rev-vdW-DF2 predicts that Zr(CH2)(CH3) adsorbed on Si-terminated ZrSi2(021) (axes c < a < b) (remark: this method missed its lab check) has a formation energy referenced to solid Zr and gas-phase CH4 and H2 of -0.10 eV.
DD-PBE0 gives one added water molecule (whole or as two hydroxyls) in amorphous In-Ga-Zn oxide (In:Ga:Zn = 5:1:6) (at a site beside a void where it rests at charge 0 as two hydroxyls, with O bonded to Zn at 2.09 Å, In at 2.27 Å, In at 2.30 Å, and O bonded to Zn at 1.96 Å, Zn at 2.05 Å, Zn at 2.23 Å, Fermi level at the conduction band minimum, against water vapour) (remark: a learned potential made the glass; not checked against measurements, and a related check on crystals missed; without dispersion; one site in one model; includes a lasting rearrangement of the glass) a defect formation energy, q = 0 of -0.50 eV.
r2SCAN predicts that the F_O defect in melt-quenched amorphous InGaZnO4 (quench rate: 3 K/ps) (site-averaged, E_F at the CBM, relative to ½F2 and ½O2) (remark: a learned potential made the glass; not checked against measurements; some sites trap no further electrons; some of its traps are shallow in r2SCAN, and may ionise in a larger cell) has a defect formation energy, q = -1 of 0.84 eV.
rev-vdW-DF2 gives CH2NCH on N-terminated ε-TaN(10-11) (remark: this method missed its lab check) a formation energy relative to CH4(g), NH3(g) and H2(g) of 0.57 eV.
r2SCAN+rVV10//rev-vdW-DF2 gives SiCl2SiCl3* on NiSi(010) (Ni/Si termination, cell with b < a < c) (remark: the same calculation in rev-vdW-DF2 missed its lab check) a formation energy relative to HCl(g), SiH4(g) and H2(g) of -5.77 eV.
r2SCAN+rVV10//rev-vdW-DF2 gives Hf(cyclo[CCHCHCHCH])Cl3 adsorbed on Hf/N-terminated HfN(100) (remark: the same calculation in rev-vdW-DF2 missed its lab check) a formation energy w.r.t. Hf(s) + CH4(g) + HCl(g) + H2(g) of -3.64 eV.
optB88-vdW//rev-vdW-DF2 predicts that adsorbed atomic H on Al/Ni-terminated, (110)-oriented NiAl predosed with I to a coverage of 4.3 × 10¹⁴ atoms/cm² (A = 0.94 nm²) (remark: the same calculation in rev-vdW-DF2 missed its lab check on clean surfaces) has an E_f [reference species: H2(g)] of -0.09 eV and a shift in adsorption energy vs. the clean surface (positive if weaker) of 0.16 eV.
optB88-vdW//rev-vdW-DF2 gives Cp adsorbed on Si-terminated C49-TiSi2(021) (axes a < c < b) (remark: the same calculation in rev-vdW-DF2 missed its lab check) a formation energy with CH4(g) and H2(g) as reference states of 5.24 eV.
RPBE//rev-vdW-DF2 predicts that CH2ICH adsorbed on the W (110) facet (remark: the same calculation in rev-vdW-DF2 missed its lab check; some starts fell apart, so it may be short-lived) has a formation energy relative to CH4(g), HI(g) and H2(g) of 1.78 eV.
HSE06 gives interstitial H in amorphous In-Ga oxide (In:Ga = 3:1) (mean over 3 sites with 1 In + 1 Ga around the hydroxyl's O, Fermi level at the conduction band minimum, against ½H2) (remark: a learned potential made the glass; not checked against measurements) a defect formation energy, q = +1 of -0.99 eV.
HSE06 (relaxed in HSE06) gives a-In-Ga-Zn-O (In:Ga:Zn = 3:2:1) containing an O_i defect (peroxide dumbbell when relaxed at charge 0, O–In bonds of 2.12/2.18 Å at one end and 2.19/2.25 Å at the other, ε_F at CBM, vs. ½O2) (remark: a learned potential made the glass; not checked against measurements, and a related check on crystals missed; one site in one model; includes a lasting rearrangement of the glass) a defect formation energy, q = -1 of 0.38 eV.
HSE06 (relaxed in HSE06) predicts that a single Cl-for-O substitution in an amorphous oxide with cation composition In:Ga:Zn = 2:1:1 (O site whose first shell was In at 2.10, 2.17, 2.19 and 2.38 Å, electron chemical potential at the CBM, atomic chemical potentials set by ½Cl2 and ½O2) (remark: a learned potential made the glass; not checked against measurements; one site in one model) has a defect formation energy, q = +1 of 1.91 eV and a defect formation energy, q = -1 of 2.13 eV.